Calculated properties

3C-SiC:In (F-43m, 1.56% of C sites, [In] = 7.6×10²⁰ cm⁻³), periodic dopants in charge state q = 0, undoped lattice parameters from r2SCAN, w/o SOC | LAK on r²SCAN geometries (remark: not checked against measurements) | calculated mean energy of the majority-spin In p level in the gap (above the valence band edge): 1.45 eV | calculated bottom of the majority-spin In p level in the gap (above the valence band edge): 1.09 eV | calculated top of the majority-spin In p level in the gap (above the valence band edge): 1.72 eV | filling fraction of the majority-spin In p impurity level within the gap: 100 % | share on In of the majority-spin In p level in the gap: 32 %